Calculated properties

According to PBEsol, the (101) surface of Ti5GaSb2 (I4/mcm) (9.2 Å film) has a specific surface energy of 1.8 J/m2.

At the optB88-vdW level, AlTi2Sr3O9 (P-3m1, #164) shows a density of states N(E) averaged over approximately EF ± 0.4 eV of 0.385 states/eV per atom.